rev-vdW-DF2 run on 3R-MoSSe in R3m, at 6 GPa finished: lowest zone-centre optic mode frequency (negative when imaginary) = 213.7 cm⁻¹
EAM (force field) run on PtAgCu2 in P4mm, No. 99 (remark: doubtful: it relaxed to a cell whose proportions differ from the given one's by over 8%) finished: lowest zone-centre optic mode frequency (negative when imaginary) = 84.94 cm⁻¹
HSE06 hybrid DFT run on MgLaNi2Sb2 in P-3m1, No. 164 finished: lowest zone-centre optic mode frequency (negative when imaginary) = 78.23 cm⁻¹
DFT (PBEsol) run on Ru in Fmm2, No. 42 finished: lowest zone-centre optic mode frequency (negative when imaginary) = 82.01 cm⁻¹
r2SCAN meta-GGA run on CdZnSeTe in P3m1, No. 156, -4.5% (0001) biaxial strain finished: lowest zone-centre optic mode frequency (negative when imaginary) = 20.51 cm⁻¹
MACE-MPA-0 (machine-learned potential) run on Hf2Ir6C in Fm-3m, No. 225 finished: lowest zone-centre optic mode frequency (negative when imaginary) = 75.49 cm⁻¹
PET-OMat-S (machine-learned potential) run on Li2SnSSe2 in Imm2 finished: lowest zone-centre optic mode frequency (negative when imaginary) = 52.39 cm⁻¹
DFT (PBEsol) run on MoTi3CN in Amm2, No. 38 finished: lowest zone-centre optic mode frequency (negative when imaginary) = -25.64 cm⁻¹
DFT (PBEsol) run on In6P3As2Sb in P-4m2, No. 115 finished: lowest zone-centre optic mode frequency (negative when imaginary) = 33.80 cm⁻¹, average lattice thermal conductivity at 300 K = 13.74 W/mK, lattice thermal conductivity perpendicular to the c axis at 300 K = 15.55 W/mK, κ_ph ∥ c at 300 K = 10.10 W/mK, mean κ_lat of the monoisotopic crystal at T = 300 K = 13.78 W/mK
r2SCAN meta-GGA run on PbSnS2 in R-3m, No. 166, +1.5% (0001) biaxial strain finished: lowest zone-centre optic mode frequency (negative when imaginary) = -72.95 cm⁻¹
HISS run on NiWO4 in P2/c, No. 13, +3% (100) biaxial strain (remark: not the ground state) finished: lowest zone-centre optic mode frequency (negative when imaginary) = 89.34 cm⁻¹
PET-MAD-S 1.6 (machine-learned potential) run on MgCd2ZnSe4 in P3m1, No. 156 finished: lowest zone-centre optic mode frequency (negative when imaginary) = 31.46 cm⁻¹, average lattice thermal conductivity at 300 K = 4.962 W/mK, lattice thermal conductivity perpendicular to the c axis at 300 K = 5.421 W/mK, κ_ph ∥ c at 300 K = 4.044 W/mK, mean κ_lat of the monoisotopic crystal at T = 300 K = 5.105 W/mK
DFT (PBEsol) run on CaSnPbTe3 in Imm2, No. 44 finished: lowest zone-centre optic mode frequency (negative when imaginary) = 40.65 cm⁻¹
HISS run on V5Al in Cmmm, No. 65, under 10 GPa finished: lowest zone-centre optic mode frequency (negative when imaginary) = 165.1 cm⁻¹
r2SCAN meta-GGA run on hexagonal ZnTiO3, +2.4% (0001) biaxial strain finished: lowest zone-centre optic mode frequency (negative when imaginary) = 128.5 cm⁻¹, orientationally averaged electronic relative permittivity ε_r,∞ = 5.386, isotropically averaged refractive index n(λ → ∞) = 2.321, birefringence (n_e − n_o) = -0.273
HSE06 hybrid DFT run on IrNiCu in I4mm, No. 107 finished: lowest zone-centre optic mode frequency (negative when imaginary) = 130.4 cm⁻¹
r2SCAN meta-GGA run on AlIn3P2AsSb in P1, No. 1, uniaxial strain ∥ [010]: -1% finished: lowest zone-centre optic mode frequency (negative when imaginary) = 60.62 cm⁻¹
PET-MAD-S 1.6 (machine-learned potential) run on K2ZnSnBi2 in P3m1, No. 156 finished: lowest zone-centre optic mode frequency (negative when imaginary) = 22.02 cm⁻¹
r2SCAN meta-GGA run on Ge5Si3 in Cm, No. 8, -1% (010) biaxial strain finished: lowest zone-centre optic mode frequency (negative when imaginary) = 74.19 cm⁻¹
SevenNet-0+D3(BJ) (machine-learned potential) run on Sn2S3Te in P-3m1 finished: lowest zone-centre optic mode frequency (negative when imaginary) = 45.96 cm⁻¹
DFT-LDA run on MgHgO2 in R-3m, No. 166 finished: lowest zone-centre optic mode frequency (negative when imaginary) = 120.2 cm⁻¹
SevenNet-l3i5+D3(BJ) (machine-learned potential) run on AsOF in P-1, No. 2, under 2 GPa finished: lowest zone-centre optic mode frequency (negative when imaginary) = 96.29 cm⁻¹
DFT (PBEsol) run on NbZrTa2N4 in Pmm2, No. 25 finished: lowest zone-centre optic mode frequency (negative when imaginary) = 124.3 cm⁻¹, electron-phonon coupling strength λ = 0.358, electron MFP at 300 K = 6.784 nm
PET-OMat-S (machine-learned potential) run on Co2FeSn in P4/mmm finished: lowest zone-centre optic mode frequency (negative when imaginary) = 110.7 cm⁻¹
MACE-MPA-0 (machine-learned potential) run on HfZrV10 in C2/m, No. 12, +1.6% (001) biaxial strain finished: lowest zone-centre optic mode frequency (negative when imaginary) = 75.92 cm⁻¹
r2SCAN meta-GGA run on Au2Al2SeS3 in C2, No. 5 finished: lowest zone-centre optic mode frequency (negative when imaginary) = 37.73 cm⁻¹
WC run on Ga2AlAsSb2 in Imm2, No. 44 finished: lowest zone-centre optic mode frequency (negative when imaginary) = 56.02 cm⁻¹
rev-vdW-DF2 run on cubic AuCaBi finished: lowest zone-centre optic mode frequency (negative when imaginary) = 89.97 cm⁻¹
DFT (PBEsol) run on Cd2Sn2S3Se in Cm, No. 8 finished: lowest zone-centre optic mode frequency (negative when imaginary) = 40.84 cm⁻¹, orientationally averaged electronic relative permittivity ε_r,∞ = 12.51, isotropically averaged refractive index n(λ → ∞) = 3.537
r2SCAN meta-GGA run on K3TaSeTe3 in R3m, No. 160, uniaxial strain ∥ [1-100]: +1.6% finished: lowest zone-centre optic mode frequency (negative when imaginary) = 45.46 cm⁻¹
optB88-vdW run on HfRhAu2 in P4/mmm, No. 123 finished: lowest zone-centre optic mode frequency (negative when imaginary) = 72.28 cm⁻¹
r2SCAN meta-GGA run on Hf4GaPC2 in P-6m2 finished: lowest zone-centre optic mode frequency (negative when imaginary) = 69.86 cm⁻¹